Simulation summary

crystal & space group & case & theory & remark & result \\
\hline
β-Ga2O3 & C2/m & Zn-C pair (Zn_Ga–C_O), +3 charge state, on the oxygen site coordinated by 3 Ga at 1.84 to 1.94 Å and the gallium site coordinated by 4 O at 1.84 to 1.87 Å & DFT (r2SCAN) & such values missed their lab check, which had only other elements & initial-state Ga 2p binding-energy shift from the perfect crystal (one atom 2.0 Å from the defect's centre) 0.91 eV; initial-state Ga 2p binding-energy shift from the perfect crystal (one atom 3.2 Å from the defect's centre) 1.13 eV; initial-state Ga 2p binding-energy shift from the perfect crystal (one atom 3.3 Å from the defect's centre) 1.31 eV; initial-state Ga 2p binding-energy shift from the perfect crystal (one atom 3.8 Å from the defect's centre) 1.59 eV; initial-state Ga 2p binding-energy shift from the perfect crystal (one atom 4.1 Å from the defect's centre) 1.33 eV; initial-state Ga 2p binding-energy shift from the perfect crystal (one atom 4.4 Å from the defect's centre) 1.30 eV \\
GaN & - & F-Sc pair (F_i–Sc_Ga), charge state -1 & DFT (r2SCAN) & such values missed their lab check, which had only other elements & initial-state Ga 2p binding-energy shift from the perfect crystal (mean over 2 atoms 2.5 Å from the defect's centre) -0.60 eV; initial-state Ga 2p binding-energy shift from the perfect crystal (mean over 2 atoms 2.7 Å from the defect's centre) -0.36 eV; initial-state Ga 2p binding-energy shift from the perfect crystal (one atom 3.5 Å from the defect's centre) -0.34 eV; initial-state Ga 2p binding-energy shift from the perfect crystal (one atom 4.1 Å from the defect's centre) -0.29 eV \\